First-principles data

r²SCAN+rVV10 gives ZrRuSb (space group F-43m, cubic) a magnetization M of 0.00 μB per atom.

r2SCAN predicts that Ca2ErH3 (space group P3m1) (remark: 4f moments left out) has a magnetization M of 0.00 μB per atom.

r²SCAN+rVV10 predicts that Lu2Ni2In (space group Cmmm) has a magnetization M of 0.00 μB per atom.

r2SCAN gives Pt2B (space group P63/mmc) a magnetization M of 0.00 μB per atom.

PBE gives La3Y (space group Pm-3m, cubic) a magnetization M of 0.00 μB per atom.

r2SCAN predicts that ThIr2Si2 (space group I4/mmm, tetragonal) has a magnetization M of 0.00 μB per atom.

r2SCAN predicts that LiSrHfPd (space group P4/nmm) has a magnetization M of 0.00 μB per atom.

r²SCAN+rVV10 predicts that B2 ScPt (space group Pm-3m) has a magnetization M of 0.00 μB per atom.

r²SCAN+rVV10 gives Cu2Hg3Cl8 (space group R-3m, rhombohedral) a magnetization M of 0.00 μB per atom.

r²SCAN+rVV10 predicts that GdSBr (space group R-3m) has a magnetization M of 0.00 μB per atom.

r²SCAN+rVV10 predicts that Li2Ti4Os2Rh3 (space group I4/mmm, tetragonal) has a magnetization M of 0.00 μB per atom.

r2SCAN gives BaZnO2 (space group Cmcm) a magnetization M of 0.00 μB per atom.